{"compound": "vacancy-ordered double perovskite SnCs2Cl6", "space_group": "Fm-3m, #225", "method": "MACE-MPA-0 (machine-learned potential)", "shear modulus (Hill average) [GPa]": 6.01, "Young's modulus (Hill average) [GPa]": 14.78, "elastic constant C11 [GPa]": 18.48, "elastic constant C12 [GPa]": 4.40, "elastic constant C44 [GPa]": 5.41, "Poisson's ratio (Hill average)": 0.229}